Pbca Hf0.5Zr0.5O2 doped with 3.12% Ge on the cation sublattice plus 3.12% uncompensated vacancies on the O sublattice, fully relaxed, single Zr16Hf15GeO62 SQS by r2SCAN+rVV10 → mean net Bader charge of Ge 0.45 e, mean net Bader charge of Hf 2.72 e, mean net Bader charge of Zr 2.67 e, mean net Bader charge of O -1.35 e
sinoite (Si2N2O), fluorine-for-oxygen substitution next to an interstitial hydrogen atom, charge -2, C1 symmetry, local vibrational mode: the only one, mainly a stretch of Si-H by HSE06 at r2SCAN's lattice (remark: the structure may be metastable in r2SCAN) → harmonic vibrational frequency 1802 cm-1
non-crystalline Ta2O5 with 4.7 surface OH groups per square nanometer, reaction O-H* + SiMe3(NMe2) → O-SiMe3* + HNMe2 (SiMe3(NMe2) = (dimethylamino)trimethylsilane), 1.27 nm² slab cell, gas phase at 10 Pa by transition-state theory on ωB97M-V//r2SCAN+rVV10 (remark: r2SCAN+rVV10 missed its lab check on sticking probabilities; a lower path may exist; one patch of a glass that a learned potential made; the slab has a lower form; with estimated vibrations) → Arrhenius activation energy of the reaction from the adsorbed state at 250 °C 0.75 eV, log10 of the first-order rate constant for reaction of the adsorbed species, in s⁻¹, at 250 °C 7.4, log10 of the back-reaction rate constant in s⁻¹ at 250 °C 4.5, log10 of the reaction probability at 250 °C -0.2
gaseous Hf(SiCl3)Cl3, name: trichloro(trichlorosilyl)hafnium by ωB97M-V without VV10//ωB97X-D3(BJ) (remark: not checked against measurements) → static isotropic electronic polarizability α_iso 22.2 Å3